Computed values

clean (110) surface of molybdenum, inhibitor layer of diethyl sulfide (bound by Et2S → C2H5S* + C2H5*), 1.54 nm² cell, 0.7 molecules per nm² by r2SCAN+rVV10 -> average sulfur–molybdenum distance for the bonds that attach the adsorbate to the surface 2.42 angstrom, mean net Bader charge of the largest adsorbed fragment per molecule -0.60 e, change in cell dipole moment relative to the uninhibited surface, positive with the positive end outward 0.78 e Å